First-principles data

We ran HSE06 on AuCuF₆ (010) in #14 (thickness t = 13.8 Å) and found that its work function is 8.9 eV.
When the (0001) surface of Sc4Pd2Ag in R-3m (14.8 Å film) is calculated with r2SCAN, the work function is 2.7 eV.
We ran HSE06 on the (11-20) surface of Nb2CuC in P63/mmc (4.7 Å film) and found that its work function is 3.6 eV.
We ran LDA on MgYAl₄ (10-10) in #164 (thickness t = 14.3 Å) and found that its work function is 3.3 eV.
When V₄MoPt₅ (110) in #123 (thickness t = 7.6 Å) is calculated with HSE06, the work function is 4.8 eV.
When Fe₂Pt₃Ni (110) in #123 (thickness t = 3.8 Å) is calculated with HSEsol, the work function is 5.1 eV.
We ran PBEsol on the (0001) surface of Ta3Mo4 in R-3m (13.0 Å film) and found that its work function is 4.0 eV.
When the (010) surface of NbRh in P21/m (13.6 Å film) is calculated with PBEsol, the work function is 4.6 eV.
When Ni₅GeAs₂ (001) in #71 (thickness t = 16.8 Å) is calculated with r2SCAN, the work function is 5.0 eV.
We ran vdW-DF2 on Hf₂Zr₃N₅ (110) in #139 (thickness t = 9.1 Å) and found that its work function is 2.9 eV.
When Y₂Rh₂Zn (010) in #15 (thickness t = 5.3 Å) is calculated with HSE06, the work function is 3.1 eV.
We ran BLYP on a (100)-oriented slab of CaRuCuSi₂ (t ≈ 8 Å, outermost Ca atoms replaced with Sr) and found that its work function is 2.8 eV.
We ran HISS on the (110) surface of Ti4CrN5 in I4/mmm (8.4 Å film) (remark: not the ground state) and found that its work function is 2.8 eV.
When MgPt₃ (111) in #221 (thickness t = 4.5 Å) is calculated with r2SCAN+SOC, the work function is 4.9 eV.
We ran HSE12s on the (100) surface of SrNiGa3 in I4mm (10.7 Å film) and found that its work function is 3.8 eV.
When Hf₄AlC₂Te (11-20) in #187 (thickness t = 8.4 Å) is calculated with r2SCAN+SOC, the work function is 3.6 eV.